Calculated properties

## wurtzite boron phosphide (#186), +1.6% biaxial strain in the (11-20) plane
DFT (PBEsol) results
VRH Poisson's ratio: 0.115
polycrystalline longitudinal sound velocity: 11.13 km/s
transverse sound velocity v$_t$ of the polycrystalline aggregate: 7.344 km/s
Debye temperature (elastic): 1049 K
lab value: unstrained BP (F-43m): Poisson's ratio 0.19, Debye temperature 985 K

## HfZr$_2$C$_3$ (#139)
DFT (PBEsol) results
product of resistivity and electron mean free path along the c direction: 33.38 10⁻¹⁶ Ω m²